First-principles data

CCSD(T)//ωB97X-D3(BJ) gives dissociative electron capture by gaseous AlH2I to give AlHI + H⁻ (remark: not checked against measurements) a minimum energy thermochemically required for the reaction at 0 K of 2.78 eV.

hybrid DFT (HSE06) gives (O2)_i in a-InZnO (In:Zn = 2:1) (averaged over sites bordering voids) (remark: a learned potential made the glass; not checked against measurements, and a related check on crystals missed) a trap depth Ec − Et (0/2−) of 0.45 eV, a trap depth Ec − Et (0/−) of 0.63 eV and a trap depth Ec − Et (−/2−) of 0.26 eV.

PBEsol ΔSCF on r2SCAN+rVV10 geometries gives a Cl atom (bonded to Hf; one of 4 alike) of intact adsorbed HfCl4 on dried non-crystalline SiO2 with strained, surface-exposed Si and free OH at an areal density of 1.4 nm⁻² (surface coverage 0.69 nm⁻²) (remark: its lab check passed, but had no case like this; one small patch, and a learned potential made the glass; the surface is metastable, as it has a lower form; at best metastable, as a reacted form is lower) a BE(Cl 2p3/2) relative to E_vac of the surface prior to adsorption (single-line experimental calibration) of 204.97 eV.

DFT (r2SCAN) predicts that Al on Hf's site next to C on O's site in HfZrO4 (Pc) (polar orthorhombic phase, Hf and Zr in alternate (001) planes, charge +3, on the O site with 2 Hf at 2.04 to 2.13 Å and 1 Zr at 2.17 Å, atom: O with 1 C at 1.29 Å, 1 Hf at 2.16 Å and 1 Zr at 2.51 Å, 1.3 Å from the defect) has an O Bader charge q (ground state) of -1.28 e and a shift in the QTAIM atomic charge of O from its value in the defect-free crystal of 0.04 e.

DFT (r2SCAN) gives an O atom (bonded to 2 In, 1 Ga and 1 Zn; to 1 In, 1 Ga and 1 Zn without the defect; 3.50 Å from the defect) at interstitial H (charge -1; as a hydroxyl; nearest metals Zn at 2.5 Å, Zn at 2.6 Å, Ga at 2.7 Å, Zn at 2.8 Å and Ga at 3.2 Å) in melt-quenched amorphous InGaZnO4 (quench rate 3 K/ps) (remark: such values missed their lab check; a learned potential made the glass; metals trap two of the electrons, and in HSE06 such forms are almost never as stable as charge +1; includes a lasting rearrangement of the glass) a ¹⁷O quadrupolar coupling constant C_Q of 1.32 MHz and a quadrupolar asymmetry parameter ηQ of 0.47.

DFT (r2SCAN) gives interstitial B in monoclinic HfO2 (P21/c) (charge -1) (remark: such values missed their lab check, which had only other elements; the frozen core may make Hf's shifts 10 to 20% too large) an initial-state Hf 4f core-level binding-energy shift relative to the perfect crystal (single atom 2.3 Å from the defect center, lower value of the 2 inequivalent sites at that distance) of -0.70 eV, an initial-state Hf 4f core-level shift (CLS, binding-energy scale) from pristine bulk for one atom in the shell 2.3 Å from the defect center, higher in value of the shell's 2 site classes of -0.53 eV, an initial-state Hf 4f BE shift vs. pristine bulk (one atom, 2.4 Å from defect center) of -0.38 eV, an initial-state Hf 4f core-level binding-energy shift relative to the perfect crystal (single atom 3.1 Å from the defect center, lower value of the 2 inequivalent sites at that distance) of -0.21 eV, an initial-state Hf 4f core-level shift (CLS, binding-energy scale) from pristine bulk for one atom in the shell 3.1 Å from the defect center, higher in value of the shell's 2 site classes of 0.06 eV and an initial-state Hf 4f BE shift vs. pristine bulk (one atom, 4.7 Å from defect center) of -0.36 eV.

r2SCAN+rVV10 gives the etch step (*Ge)GeF3 + HCl(g) → *GeH + GeClF3(g) (HCl breaking the last Ge-Ge back bond; once the site has reacted with 2 HF) on (100) germanium with a 2×1 dimer reconstruction and every dimer atom singly H-terminated (computational cell spanning 1.28 nm² in the surface plane) (remark: other bonds change too) a ΔZPE‡ (relative to the adsorbed state) of -0.08 eV and a vibrational zero-point correction to the saddle-point energy relative to the infinitely separated reactants of -0.04 eV.

DD-PBE0 on r2SCAN geometries gives sp²-bonded a-BN with one extra Ru atom (q = +1 e, averaged over the simulation cells) (remark: not checked against measurements; the glass is a bond-switching model; an electronic state is unsure; a saddle is unconfirmed) a migration energy barrier to a distance of 10 Å, referenced to the lowest site of 2.06 eV.

DFT (r2SCAN) predicts that a Ga atom (neighbours O at 1.80, 1.83, 1.87 and 1.96 Å; nearest metal Ga at 2.96 Å; 2.59 Å from the defect) at interstitial H (charge 0; as H on metal; nearest metals Zn at 1.6 Å, Ga at 2.6 Å, Zn at 3.2 Å, Ga at 3.4 Å and In at 3.4 Å) in amorphous In-Ga-Zn oxide (In:Ga:Zn = 1:2:1) (remark: a learned potential made the glass; the structure isn't a minimum in HSE06; this method's Ga and In couplings were 30 to 70% too small in two measured radicals; the isotropic part lacks core polarization; this form is never the stable one in HSE06) has an a_iso for ⁶⁹Ga of -18.0 MHz, a smallest-magnitude principal value of the ⁶⁹Ga hyperfine tensor of -17.6 MHz, a principal ⁶⁹Ga hyperfine coupling constant of intermediate magnitude of -17.9 MHz and a ⁶⁹Ga hyperfine principal value (largest in magnitude) of -18.4 MHz.

RPBE//rev-vdW-DF2 predicts that TaBr adsorbed on the (110) facet of Al3Ta with Al as the terminating layer (remark: the same calculation in rev-vdW-DF2 missed its lab check) has a formation energy (reference species: Ta(s), HBr(g), H2(g)) of -0.25 eV.

transition-state theory on optB88-vdW//r2SCAN+rVV10 predicts that the reaction SiH(NMe2)3 → Si(NMe2)3* + H* (SiH(NMe2)3 = tris(dimethylamino)silane) at a full inhibitor layer of aniline (bound by aniline → C6H6N* + ½ H2; 2.0 per nm²), less one molecule per cell, on clean W(110) surface (10 Pa gas pressure, 1.48 nm² cell) (remark: not checked against measurements; from a constrained structure, not a true saddle; with estimated vibrations) has a log10 of the back-reaction rate constant in s⁻¹ at 250 °C of 9.8 and a log10 of the reaction probability at 250 °C of 0.0.

HSE06-D3//r2SCAN+rVV10 gives Ru(acac)3 adsorbed on amorphous Si3N4 with 4.3 NH2 and 4.3 NH per nm² (0.43 intact molecules per nm²) (remark: not checked against measurements; one small patch, and a learned potential made the glass; the surface is metastable, as it has a lower form) a ΔE_ads (negative means binding) of -1.26 eV.